Calculated properties

PW6B95-D3(BJ)//ωB97X-D3(BJ) run on gas-phase reaction MoO2Br2 + cyclo[NHSiH2NHSiH2] → MoO2(NHSiH2NHSiH2Br)Br, second reactant: a molecular model of a silazane ring of two Si; surface modeled: silicon nitride (remark: not checked against measurements; a structure keeps a stray imaginary mode) finished: 298 K activation enthalpy for the singlet channel measured from the separated-reactant asymptote = -5.6 kJ/mol
ωB97M(2)//PBE0-D3(BJ) run on the gas-phase reaction ZrCl3(OtBu) → ZrCl3(OH) + Me2C=CH2 (remark: not checked against measurements) finished: single-step barrier height in enthalpy at 298 K = 192.8 kJ/mol
ωB97M(2)//PBE0-D3(BJ) run on gas-phase reaction WCl5 + H2O → WCl4(OH) + HCl (remark: not checked against measurements; spin-orbit coupling is treated only roughly; the barrier from the reactants' complex may be much higher) finished: single-step enthalpy of the transition state relative to separated reactants at 298 K = 8.8 kJ/mol
PBE0-D3(BJ)//ωB97X-D3(BJ) run on gas-phase oxidative addition CoCp(CO) + HCl → CoHCpCl(CO) (remark: the same calculation in ωB97M-V missed its lab check on activation energies) finished: TS enthalpy relative to isolated reactants (triplet surface, T = 298 K) = 33.0 kJ/mol